Computed values

## C4H12BN (space group P-1)
r2SCAN+rVV10 results
bandgap pressure coefficient α_P: 122 meV/GPa
calculated band gap volume deformation potential: -1.34 eV
hydrostatic bulk modulus: 11.0 GPa

## ZrTi₂Ga₄ (space group I4/mmm)
r2SCAN results
n(Ga 4p) per atom summed over filled states: 2.3
gallium 4p band centre (filled states only, Fermi level at zero): -3.19 eV